Within r2SCAN+D3(BJ), a neutral Ti-on-Mo antisite defect (site 3 of 3) in Mo3TiS6Se2 (No. 6) (24-atom cell, from the pure elements) is found to have a defect formation energy of -0.45 eV.

Within DFT-HSE06, a neutral In-on-Al antisite defect in ordered In0.6Al0.4N (No. 166) (70-atom cell, from the pure elements) (remark: doubtful: it includes the strain energy of another functional's geometry) is found to have a defect formation energy of 3.04 eV.

A neutral Zn-on-P antisite defect in ZnCaSrPAs (No. 36) (30-atom cell, from the pure elements) was studied in DFT-HSE06 (remark: doubtful: it includes the strain energy of another functional's geometry), where its defect formation energy equals 3.74 eV.

Within DFT-HSE06, a neutral As vacancy (site 2 of 2) in AlGa6P5As2 (No. 8) (42-atom cell, from the pure elements) is found to have a defect formation energy of 3.83 eV.

A neutral O vacancy in CuCs5O2Te (No. 123) (36-atom cell, from the pure elements) was studied in DFT-PBEsol, where its defect formation energy equals 4.37 eV.

Within DFT (LDA), a neutral Ag-on-Al antisite defect in ordered AgGa0.5Al0.5Se2 (No. 82) (32-atom cell, from the pure elements) (remark: doubtful: it includes the strain energy of another functional's geometry) is found to have a defect formation energy of 3.35 eV.

A neutral Zn vacancy (site 3 of 4) in MgHgZn4S6 (P3m1) (36-atom cell, from the pure elements) was studied in AM05 (remark: doubtful: it includes the strain energy of another functional's geometry), where its defect formation energy equals 3.99 eV.

Within DFT (LDA), a neutral Nb vacancy in Al2Nb2Ti3C3 (No. 166) (40-atom cell, from the pure elements) (remark: doubtful: it includes the strain energy of another functional's geometry) is found to have a defect formation energy of 5.03 eV.

A neutral Nb-on-Ta antisite defect (site 2 of 2) in Ta2NbV2C5 (No. 160) (40-atom cell, from the pure elements) was studied in DFT-HSE06 (remark: doubtful: it includes the strain energy of another functional's geometry), where its defect formation energy equals 0.07 eV.

Within PET-OMat-S (machine-learned potential), a neutral Li-on-Re antisite defect in ReLi2O3 (No. 167) (48-atom cell, from the pure elements) is found to have a defect formation energy of -3.92 eV.

Within rMS-RPBEl, a neutral In vacancy (12-fold site) in In5PdCa (No. 123) (28-atom cell, from the pure elements) (remark: doubtful: it includes the strain energy of another functional's geometry) is found to have a defect formation energy of 0.94 eV.

A neutral Cu vacancy (site 3 of 3) in Rh3Cu5 (R-3m) (32-atom cell, Rh-rich) was studied in r2SCAN+D3(BJ)-ATM, where its defect formation energy equals 1.42 eV.

A neutral Ag vacancy in Ca2NiAgC (P4/mmm) (30-atom cell, from the pure elements) was studied in DFT-PBEsol, where its defect formation energy equals 0.39 eV.

Within DFT-HSE06, a neutral O vacancy (site 2 of 3) in RbSO2H (No. 12) (40-atom cell, from the pure elements) (remark: doubtful: it includes the strain energy of another functional's geometry) is found to have a defect formation energy of 2.96 eV.

A neutral Rh-on-Ti antisite defect in Cu2RhTi (No. 123) (32-atom cell, from the pure elements) was studied in DFT-PBEsol, where its defect formation energy equals 1.07 eV.

A neutral Mg vacancy (site 5 of 5) in MnMg15 (No. 187) (48-atom cell, Mg-rich) was studied in SevenNet-l3i5 (machine-learned potential), where its defect formation energy equals 0.75 eV.